Computed values

| formula | case | functional | remark | conduction-band offset from the electrode Fermi level (P away from the interface) [eV] | electron barrier Φ_e at the interface with positive bound polarization charge [eV] | hole SBH at the interface on the tail side of the polarization vector [eV] | hole barrier height for polarization directed toward the interface [eV] |
|---|---|---|---|---|---|---|---|
| zero-bias junction of FE Hf0.5Zr0.5O2(001) (Pca2_1) with N-terminated TiN(111) on both sides | 8 cation planes thick, ordered alloy, rock-salt TiN strained to fit the film, abrupt single-domain model, polarization counted from cubic fluorite, with 1 O removed for each outermost cation at its top interface, polarized away from the top interface | TASK on r2SCAN+rVV10 geometries | the same calculation in HSE06 missed its lab check | 2.63 | 4.92 | 2.80 | 0.51 |